crystal & space group & method & remark & Pugh ratio (K/G) & longitudinal sound velocity [km/s] & transverse elastic wave velocity vt [km/s] & average elastic wave velocity vm [km/s] & ΘD [K] & theoretical minimum κL [W m⁻¹ K⁻¹] \\
\hline
CaY2AlN & P4/mmm & r2SCAN & metallic, and in good metals electrons carry most of the heat & 1.24 & 6.57 & 4.10 & 4.52 & 479 & 1.0 \\
Y3PdPt2In2Sn & Amm2 & r2SCAN & metallic, and in good metals electrons carry most of the heat & 2.36 & 4.22 & 2.20 & 2.46 & 263 & 0.62 \\